HSE predicts that Hg₂Zn₃Se₄Te (R3m) has a calculated band gap of 0.65 eV. GGA-PBEsol predicts that TiRh₂Ge (I4/mmm) (remark: doubtful: it relaxed to a cell whose proportions differ from the given one's by over 8%) has a calculated band gap of 0.00 eV. GGA-PBEsol predicts that Be₂ZnCdSe₄ (I4̄) has a calculated band gap of 2.15 eV. GLLB-SC gives BaCaCdSb2 (Cmc21) a calculated band gap of 0.99 eV. HISS gives PdAu₂Zn₂ (R3̄m) (-1.5% isotropic strain within the (0001) plane) a calculated band gap of 0.00 eV. r2SCAN+rVV10 predicts that K₄CuP₂S₈ (P1̄) has a calculated band gap of 0.59 eV. DD-RSH-CAM predicts that CsRbV₂N₄ (F4̄3m) (under uniaxial strain of +2% in the [110] direction, other dimensions fixed) has a calculated band gap of 1.31 eV. HSE gives Ba2MgSi (Amm2) (on the lattice of Ba2AlSi) a calculated band gap of 0.00 eV. HSE06+D3 gives LuAlBr₂Cl₄ (P1) a calculated band gap of 5.49 eV. r2SCANh predicts that InSbSTe2 (C2/m) has a calculated band gap of 0.88 eV. optB86b-vdW gives Rb₂PdHg₂Cl₈ (C2/m) a calculated band gap of 1.71 eV. r2SCAN+SOC gives Nb5Mo (Cmmm) (-1.2% uniaxial strain along [010]) a calculated band gap of 0.00 eV. GGA-PBEsol gives YInCu (I4mm) a calculated band gap of 0.00 eV. WC gives AgErS₂ (R3̄m) a calculated band gap of 0.00 eV. SOGGA gives Mg₂Ge₃S₃Se₂ (R3̄m) a calculated band gap of 0.50 eV. DFT-LDA gives ZrPdGe (P6₃mc) a calculated band gap of 0.00 eV. GGA-PBEsol predicts that Cr₃Si (Pm3̄n) (-1.2% isotropic strain within the (001) plane) has a calculated band gap of 0.00 eV. Experiment gives unstrained Cr3Si (A15, Pm-3n) a band gap of 0 eV (metallic, no gap). GW (G0W0@HSE06) gives ZnCdHg2S4 (I-4) a calculated band gap of 1.60 eV. BEEF-vdW gives ordered MgS₀.₈Se₀.₂ (I4/mmm) a calculated band gap of 2.68 eV. HISS+SOC predicts that ZrNbAl₄ (P6/mmm) has a calculated band gap of 0.00 eV. B3PW91 predicts that zinc blende BeO (2 GPa) has a calculated band gap of 9.02 eV. Experimentally, BeO (wurtzite, P63mc) at ambient pressure has a band gap of 10.59 eV. rVV10 gives HfH₂Se₂ (C2/m) a calculated band gap of 0.55 eV. WC gives NbVP (P6̄2m) a calculated band gap of 0.00 eV. SOGGA predicts that Sc₃GaO (P6₃/mmc) has a calculated band gap of 0.00 eV. AM05 gives LuPt (Cmcm) (in the unit cell of YPt) a calculated band gap of 0.00 eV. MVS gives LuGa2N3 (Imm2) a calculated band gap of 2.41 eV. GGA-PBEsol predicts that Cu₂Co₂PtNi (P4/mmm) (+0.5% isotropic strain within the (001) plane) has a calculated band gap of 0.00 eV. HSE predicts that AuGeTe₄ (C2/m) (-2.4% isotropic strain within the (010) plane) has a calculated band gap of 0.00 eV. r²SCAN predicts that Hg₂SnGeSb₄ (I4̄) has a calculated band gap of 0.00 eV. r2SCANh gives Ag₂TeI₄ (I4/m) a calculated band gap of 2.34 eV. GGA-PBEsol gives LiHg₂BSe₄ (I4̄) (biaxially strained by +3% in the (001) plane, cell otherwise fixed) a calculated band gap of 0.57 eV. HSEsol gives Hf₂ZrS₆ (P3̄1m) a calculated band gap of 1.67 eV.